- near-interfacial V_O in an amorphous Al2O3/InGa3Zn2O8 bilayer, both layers amorphous, site in the amorphous Al2O3 film, 3.2 Å off interface 1, CN = 4 (Al): HISS (remark: one site in one model; a lower structure may be missing; the same calculation in HSE06 missed its lab check) effective correlation energy U (charge +1) -0.34 eV
- bixbyite In2O3, complex of a F interstitial defect and a Sn dopant on an In site, charge 0, on the In site with 6 O at 2.18 Å, atom: F with 4 In at 2.20 to 2.52 Å and 6 O at 2.44 to 2.61 Å, part of the defect: PBEsol ΔSCF on r2SCAN geometries (remark: such values missed their lab check, which had only other elements) core-level F 1s binding-energy shift (relative to F on O's site at charge +1) -1.62 eV
- reaction TaF5(g) → TaF4(g) + F(g): ωB97M-V//ωB97X-D3(BJ) (remark: not checked against measurements) bond dissociation energy at 0 K 5.97 eV
- methyl-functionalized amorphous SiO2 (model of SiOCH) with 2.8 Si-CH3/nm² and 1.4 OH/nm², tricarbonyl(1,3-cyclohexadiene)ruthenium adsorbed on a full inhibitor layer of bis(dimethylamino)dimethylsilane (bound by SiMe2(NMe2)2 + H* → SiC4H12N* + C2H7N; 0.7 per nm²), simulation cell cross-section 1.45 nm²: transition-state theory on optB88-vdW//r2SCAN+rVV10 (remark: not checked against measurements; one patch of a glass that a learned potential made; the slab may have a lower form; with estimated vibrations) log10 of the rate constant of molecular desorption in s⁻¹ (150 °C) 9.5, log10 of the rate constant of molecular desorption in s⁻¹ (250 °C) 11.1, log10 of the rate constant of molecular desorption in s⁻¹ (350 °C) 12.2
- amorphous InGaZnO4 (cooled at 270 K/ps), In atom (bonded to 6 O; 3.97 Å from the defect) at an O vacancy holding one H (charge -1; as H on metal; the missing O was bonded to 2 In and 2 Ga; nearest metals Ga at 1.8 Å, Ga at 2.3 Å, In at 2.5 Å, Zn at 3.4 Å and In at 3.5 Å): LAK on r2SCAN geometries (remark: such values missed their lab check, which had only other elements; a learned potential made the glass; the structure isn't a minimum in HSE06; it may ionize in a larger cell; metals trap two of the electrons, and in HSE06 such forms are almost never as stable as charge +1; includes a lasting rearrangement of the glass) quadrupole coupling C_Q of ¹¹⁵In 235 MHz
- SiMe3(NMe2) adsorbed on amorphous HfO2 with 6.7 OH per nm², not dissociated, surface concentration 0.84E14 cm-2: rev-vdW-DF2//r2SCAN+rVV10 (remark: not checked against measurements; one small patch, and a learned potential made the glass) adsorption energy (negative if bound) -0.92 eV
- single Ru adatom on Mo(110) with 0.25 ML Au substituted into the top layer: r2SCAN+rVV10 (remark: the added element's arrangement is assumed) distance to the nearest Mo atom (at the easiest hop's saddle) 2.19 Å, height above the clean surface's outermost atom (at the easiest hop's saddle) 1.30 Å, Bader charge (at the easiest hop's saddle) -0.31 e, magnitude of its Hirshfeld spin moment (at the easiest hop's saddle) 0.00 μB
- diamond cubic Si (space group Fd-3m), Mg on Si's site, charge -1, spin 1/2, about C3v symmetry, nucleus: Si with 3 Si at 2.32 to 2.33 Å and 1 Mg at 2.66 Å, with the most spin: r2SCAN on HSE06 geometries (remark: the isotropic part lacks core polarization) isotropic ²⁹Si hyperfine coupling a -103 MHz, axial ²⁹Si hyperfine coupling b (A∥ = a + 2b) -45.0 MHz
- the second transition state in the aqueous cleavage of the Si-N bond of Si(NH2)2(OH)-NHSiH3 (a cluster model of silicon nitride) by NH2OH (by its O), 3 further explicit waters, etchant at 1 mol/L, associative path; at this point: H transfer: B3LYP-D4/C-PCM Si-N distance (bond to the leaving group) 1.738 Å, magnitude of the imaginary frequency 873 cm-1
- hydroxylated α-Al2O3(0001), with 15.3 bridging OH per nm², Si atom (in H2ISi; bonded to 2 H and I, and to O of the surface) of the adsorbed product of the step O-H* + SiH2I2 → O-SiH2I* + HI, coverage 0.73 per nm²: HSE06 ΔSCF on r2SCAN+rVV10 geometries (remark: its lab check passed, but had no case like this; the product may have lower forms) core-level Si 2p3/2 binding energy (from the vacuum level of the adsorbate-free surface, calibrated to one measured line) 105.93 eV
- pristine (010) facet of Pnma NiSi (smallest lattice constant b), surface Si atom (bonded to 4 Ni and Si, and to Br of the adsorbate; 0.1 Å above the adsorbate-free surface's top heavy atom) beside adsorbed atomic Br, surface concentration Γ = 0.89 nm⁻²: r2SCAN on r2SCAN+rVV10 geometries (remark: the thin slab distorts; the surface is metastable, as it has a lower form) Bader charge of Si (ground state) 0.78 e, Bader charge of Si (with the core hole, counting its charge) -0.08 e
- amorphous Ga-Zn oxide (Ga:Zn = 2:1), Ga atom (bonded to 5 O at 1.87 to 2.02 Å), defect-free, quenched sample 2: HSE06 on r2SCAN geometries (remark: such values missed their lab check; a learned potential made the glass) quadrupole coupling C_Q of ⁷¹Ga -10.4 MHz
- gas-phase reaction SnMe2F2 → SnMeF2 + Me: a collision-limit estimate on ωB97M-V//PBE0-D3(BJ) (remark: not checked against measurements) log10 of an upper bound on the high-pressure rate constant in s⁻¹ (200 °C) -13.5, log10 of an upper bound on the high-pressure rate constant in s⁻¹ (300 °C) -7.9, log10 of an upper bound on the high-pressure rate constant in s⁻¹ (400 °C) -3.9
- solid Ti(C5Me5)(C5H12NO)(Me)2 (C5H12NO has SMILES CN([O-])C(C)(C)C), crystal of discrete molecules packed in P21/c, 4 f.u. in the primitive cell: r2SCAN-D4//rev-vdW-DF2 (remark: the same calculation in rev-vdW-DF2 missed its lab check on differences between like compounds) static sublimation energy (no vibrations) 104.3 kJ/mol, sublimation enthalpy at 298 K (estimated as the static energy minus 2RT) 99.3 kJ/mol, D4 dispersion part of the static sublimation energy 69.9 kJ/mol
- AlClI2(ads) → AlI2(ads) + Cl(ads) on Al-terminated Al3Ta(110): r2SCAN+rVV10//rev-vdW-DF2 (remark: this method puts whole depositions too far uphill) reaction energy (each species adsorbed separately) 0.46 eV
- tetragonal P42/nmc HfO2 with Ce substituting 6.25% of the cations, epitaxially strained to the (111) plane of the polar phase at +3% biaxial strain, in its own lowest-energy orientation, single Hf30Ce2O64 SQS: r2SCAN+rVV10 (remark: the tetragonal cell is distorted, and is tetragonal only on average) mean Born effective charge of Ce 5.38 e, mean Born effective charge of Hf 5.20 e, mean Born effective charge of O -2.60 e